Simulation summary

1. h-zirconium ruthenium phosphide (P-62m, hexagonal), DFT-r2SCAN optimised crystal structure: DFT (PBEsol) ρ₀λ product along a (constant mean free path approximation) 32.5 ×10⁻¹⁶ Ω m², ρ₀λ product along c (constant mean free path approximation) 7.53 ×10⁻¹⁶ Ω m², resistivity-mean free path product ρλ in the constant-λ approximation (from the orientationally averaged conductivity) 15.4 ×10⁻¹⁶ Ω m²